Formula & Space group & Functional & Remark & Result & experimental value \\
\hline
KFePtO$_{4}$ & Pnma & r²SCAN+U & - & energy of formation -1.32 eV per atom & - \\
hexagonal La2O3 & P-3m1 & an optimally tuned hybrid with spin-orbit coupling & - & calculated band gap 5.78 eV & band gap = 6.0 eV (indirect, approximate) \\
Zn$_{3}$Si$_{2}$O$_{7}$ & P2$_{1}$ & r²SCAN & - & density 4.00 g/cm³; energy above competing phases 19 meV/atom; cohesive energy 5.14 eV/atom & - \\
rubidium auride & Fm$\bar{3}$m & r²SCAN with independent particles and HSE06's gap, at 589 nm & - & birefringence at 589 nm, if that lies below the direct gap 0.000; refractive index at 589 nm, if that lies below the direct gap 2.36 & - \\
Zn$_{3}$Ge$_{2}$As$_{4}$P$_{2}$H$_{4}$ & I$\bar{4}$2d & r²SCANh & - & energy of formation -0.14 eV per atom & - \\
BaLaSn$_{2}$SiP$_{3}$S$_{12}$ & P1 & SCAN & - & density 3.48 g/cm³ & - \\
BeGa2SnN4 & I-42m & HSE06 & - & calculated least direct gap 2.73 eV & - \\
Ag2Ni3Mn3FePt(AsO4)2(PO4)4 & C2 & r²SCAN+U & - & volume 11.6 Å³ per atom & - \\
trititanium aluminide (30$\bar{3}$1) & P6$_{3}$/mmc & r²SCAN & - & work function 3.88 eV & - \\
MgZrRhTl & F-43m & r²SCAN & - & volume 18.3 Å³ per atom & - \\
Mg$_{2}$InSbTe$_{2}$ & R3m & G0W0 from r²SCAN, with spin-orbit coupling where it matters, at 300 K & - & density-of-states mass of the holes by G0W0 0.59 mₑ & - \\
LuCl & P-6m2 & r²SCAN & - & bulk modulus 52 GPa & - \\
Sc$_{3}$TiN$_{4}$ & Cmmm & G0W0 from r²SCAN & - & lifetime of electrons at 2 eV by G0W0 3.3 fs; inelastic mean free path of electrons at 2 eV by G0W0 1.1 nm; inelastic mean free path of electrons at 5 eV by G0W0 0.6 nm; lifetime of holes at 2 eV by G0W0 25.7 fs; inelastic mean free path of holes at 2 eV by G0W0 12.3 nm & - \\
Cs$_{6}$Pt$_{7}$Ge$_{7}$ & P$\bar{6}$ & vdW-DF3-opt2 & - & density 7.24 g/cm³; energy above competing phases 141 meV/atom; states at Fermi level 0.48 per eV per atom & - \\
trifluorosulfonium tetrafluoroborate (211) & I$\bar{4}$ & r²SCAN+rVV10 & perhaps lowered by a distortion & surface energy 0.09 J/m² & - \\
ZrTiTe$_{6}$ & Pm & r²SCAN+rVV10 & - & net moment 0.00 μB per atom & - \\
ZnSc$_{2}$O$_{4}$ spinel & - & r²SCAN & - & density 4.38 g/cm³; energy above competing phases 40 meV/atom; cohesive energy 6.15 eV/atom & - \\
Cs$_{2}$SrSiSe$_{4}$ & P2$_{1}$/c & r²SCAN & - & bulk modulus 19 GPa & - \\
Ag$_{2}$AuGe$_{2}$Si$_{3}$P$_{6}$ (201) & Cm & r²SCAN & may be polar & surface energy 1.03 J/m² & - \\
CaPd$_{3}$O$_{6}$ & Cmmm & r²SCAN & - & mean linear thermal expansion at 300 K in the full quasi-harmonic approximation by r2SCAN 6.6 10⁻⁶/K; share of the positive part of the expansion at 300 K that modes with a negative Grüneisen parameter cancel, by r2SCAN 1 %; ratio of the lattice thermal conductivity to the linear expansion at 300 K in r2SCAN 6.32 MW/m & - \\
YScSi2O4N2 & Pbca & r²SCAN & - & energy of formation -2.85 eV per atom & - \\
InSiAsSe & R3m & TASK & - & calculated excess of the least direct gap over the band gap in TASK 0.38 eV & - \\
LiAgAl$_{2}$S$_{4}$ & I$\bar{4}$ & r²SCAN & - & calculated least direct gap 3.54 eV & - \\
CdBi$_{2}$O & Pmna & r²SCAN & - & net moment 0.00 μB per atom & - \\